DFT results

Q: What does r²SCAN give for V2Ru5As (space group Pbam)?
A: The resistivity times mean free path along worst axis is 32.8 ×10⁻¹⁶ Ω m².